Calculated properties

crystal & case & functional & remark & grafting energy per additional molecule between grafting densities of 3.64 and 5.46 nm⁻² (negative = favourable) [eV] \\
\hline
uncoated W₂N(001) in the tetragonal β-Mo₂N structure type & ordered monolayer of the thiol C12H26S (R-SH → RS* + ½ H2, R = dodecyl) & r²SCAN+rVV10 on rev-vdW-DF2 geometries & not checked against measurements; the uncoated surface has a lower, rebuilt form; a small difference, which magnifies errors & -3.3 \\